With PET-OMat-S (machine-learned potential), we obtain for Ti2MoAl3 [Cmmm] an incompressibility of 130 GPa.
With HSE, we obtain for NpRh2Si2 [I4/mmm] a density of electronic states g(E) within roughly 0.2 eV on either side of the Fermi level of 0.315 states/eV per atom, a spin polarization near the Fermi level of 2.43 % and a maximum local spin moment of 3.734 Bohr magnetons.
With HSE, we obtain for Mn2Ag2AsS6 [C2/m] (spins antiparallel between neighbouring (001) planes) (remark: doubtful: it includes the strain energy of another functional's geometry) a total energy relative to the ferromagnetically initialized calculation of 4.28 meV per Mn atom.
Calculations on tetragonal calcium titanium trioxide (+0.75% [110] uniaxial strain) with HSE yield a calculated energy gap of 3.81 eV. Measurements on unstrained CaTiO3 (Pnma) find a band gap of 3.5 eV (powder).
With MS-B86bl, we obtain for ErLi2Au3 [P4/mmm] (remark: not the ground state; doubtful: the cell isn't fully relaxed) a formation energy of -0.66 eV/atom.
With PET-OMAD-S (machine-learned potential), we obtain for ilmenite-type magnesium metagermanate [R-3] (-0.5% [0001] uniaxial strain) an energy relative to the unstrained structure of 0.180 meV/atom and a uniaxial normal stress (compression negative) of -1.191 GPa.
With HSE06+D3, we obtain for C2H8CdI2N4O2 [P2_1/c] a calculated energy gap of 4.06 eV.
With GGA-PBEsol, we obtain for ordered BeSiP1.5As0.5 [P1] (ordering with P1 symmetry, 58% of pairs unlike) a formation energy of -0.30 eV/atom.